With PBE0-D3(BJ)/SMD//B3LYP-D4 with no outer waters and a literature proton hydration energy, we obtain for the aqueous equilibrium [Ir(OH)2(H2O)4]²⁺ ⇌ [Ir(OH)3(H2O)3]⁺ + H⁺ (remark: the same calculation in ωB97M-V/SMD missed its lab check; the method's mean absolute error on like measurements is 4.1 log units) a −log₁₀ Ka (T = 25 °C) of -1.6.